HISS run on interstitial H near the interface of amorphous Al2O3 on amorphous In3GaZn2O8, 0.2 Å into the amorphous Al2O3 from interface 2, bonded to 1 O at charge +1, bonded to 1 Ga at charge -1, Fermi level at the VBM of amorphous In3GaZn2O8, against H2 molecules (remark: one site in one model; not checked against measurements) finished: defect formation energy in charge state +1 = -3.62 eV, defect formation energy in charge state -1 = 4.19 eV
DD-PBE0 run on one N atom replacing one O atom in a-InGaZnO4 cooled at a rate of 270 K ps⁻¹, original O coordination: 1 Ga at 1.87 Å, 2 Zn at 2.03 and 2.05 Å, 1 In at 2.26 Å, electron chemical potential at the CBM, referred to half a molecule each of N2 and O2 (remark: a learned potential made the glass; not checked against measurements, and a related check on crystals missed; a single hole may be bound too weakly; one site in one model) finished: formation energy in charge state 0 = 5.01 eV
DD-PBE0 run on defect of charge +2 consisting of holes self-trapped as a peroxide in an amorphous oxide of indium, gallium and zinc in the atomic ratio 4:1:1, located within a few Å of an O atom contributing to the VBM, whose bonds were originally 1.91 and 1.91 Å to Zn and 2.12 Å to In, ε_F at the CBM, relative to the defect-free host (remark: a learned potential made the glass; not checked against measurements, and a related check on crystals missed; one site in one model) finished: formation energy in charge state +2 = 3.19 eV
HSE06 run on interstitial C near the interfaces of SiO2 on 4H-SiC(0001) and (000-1), 1.0 Å into the amorphous SiO2 from interface 1, the Si face, (0001), of 4H-SiC against SiO2, bonded to 1 H + 1 O + 1 Si at charge +2, bonded to 1 O + 3 Si at charge -2, Fermi level at the VBM of 4H-SiC, against graphite (remark: one site in one model; includes a wider rearrangement of the stack; not checked against measurements) finished: defect formation energy in charge state -1 = 7.25 eV
RPBE//rev-vdW-DF2 run on COH adsorbed on C49 TiSi2(021) with Si termination (a < c < b setting) (remark: the same calculation in rev-vdW-DF2 missed its lab check) finished: formation energy E_f with respect to gaseous CH4, H2O and H2 = 2.47 eV
rev-vdW-DF2 run on SiN(CH3)2 adsorbed on the Si-terminated NbSi2(10-12) surface (remark: this method missed its lab check) finished: ΔE_form (ref. CH4(g), NH3(g), SiH4(g), H2(g)) = 0.38 eV
HISS run on O vacancy near the interface of m-HfO2(001) on a-SiO2, 0.6 Å into the amorphous SiO2 from interface 2, at a site bonded to 1 Hf + 1 Si, Fermi level at the VBM of monoclinic HfO2, against O2 molecules (remark: one site in one model; not checked against measurements) finished: defect formation energy in charge state +1 = 2.12 eV, defect formation energy in charge state 0 = 5.91 eV, defect formation energy in charge state -1 = 11.94 eV, defect formation energy in charge state -2 = 18.57 eV
r²SCAN+rVV10//rev-vdW-DF2 run on SiHF on Ir(111) (remark: the same calculation in rev-vdW-DF2 missed its lab check) finished: formation energy E_f with respect to gaseous HF, SiH4 and H2 = -3.24 eV
optB88-vdW//rev-vdW-DF2 run on Al(C2H5)2Cp adsorbed on Al/Ni-terminated NiAl(110) (remark: the same calculation in rev-vdW-DF2 missed its lab check; some starts fell apart, so it may be short-lived) finished: formation energy (against Al(C2H5)2Cp(g)) = -1.21 eV, formation energy (reference species: Al(s), CH4(g), H2(g)) = 7.20 eV
HSE06 run on interstitial oxygen in amorphous indium gallium zinc oxide (In:Ga:Zn = 2:1:3), at a site where it rests at charge 0 as a peroxide ion, with O bonded to Zn at 2.01 Å, Zn at 2.01 Å, Zn at 2.05 Å, and O bonded to Zn at 1.92 Å, In at 2.20 Å, Fermi level at the conduction band minimum, against ½O2 (remark: a learned potential made the glass; not checked against measurements, and a related check on crystals missed; a single hole may be bound too weakly; one site in one model) finished: formation energy in charge state -1 = 0.30 eV
RPBE//rev-vdW-DF2 run on Hf(NH3)Br4 adsorbate on the Hf/N-terminated HfN(100) facet (remark: the same calculation in rev-vdW-DF2 missed its lab check; the program warned about an electronic state) finished: formation energy taking Hf(s), HBr(g), NH3(g) and H2(g) as the reference states = -8.83 eV
r²SCAN run on oxygen vacancy (V_O) close to the interface between amorphous Al2O3 and amorphous InGaZnO4, z = 5.1 Å into a-Al2O3 (z = 0 at interface 2), bonding neighbors: 3 Al, E_F = 0 at the a-InGaZnO4 VBM, O2 molecules as chemical potential reference (remark: one site in one model; not checked against measurements) finished: defect formation energy in charge state +1 = 3.99 eV, defect formation energy in charge state 0 = 6.28 eV
optB88-vdW//rev-vdW-DF2 run on H(ads) on Rh(111) predosed with Cl to 6.0 atoms per nm², lateral cell area: 1.01 nm² (remark: the same calculation in rev-vdW-DF2 missed its lab check on clean surfaces) finished: ΔE_form, H2(g) reference = -0.27 eV, shift in adsorption energy vs. the clean surface (positive if weaker) = 0.19 eV
HSE06 (relaxed in HSE06) run on substitutional Cl on the O site in amorphous In-Zn-O (In:Zn = 5:1), site: O, original coordination: 3 In (2.10, 2.11, 2.15 Å), Fermi level: CBM, reference states: ½Cl2 and ½O2 (remark: a learned potential made the glass; not checked against measurements; one site in one model; may include the glass's own relaxation) finished: formation energy in charge state +1 = 0.96 eV
rev-vdW-DF2 run on Rh(CH2CHCH2)2 adsorbed on Al/Rh-terminated RhAl(110) (remark: this method missed its lab check) finished: formation energy (reference species: Rh(s), CH4(g), H2(g)) = 5.02 eV
r²SCAN run on N on O's site in amorphous In-Ga-Zn oxide (In:Ga:Zn = 3:1:1), at an O site originally bonded to In at 2.12 Å, In at 2.24 Å, In at 2.34 Å, In at 2.37 Å, Fermi level at the conduction band minimum, against ½N2 and ½O2 (remark: a learned potential made the glass; not checked against measurements, and a related check on crystals missed; one site in one model) finished: formation energy in charge state -1 = 4.36 eV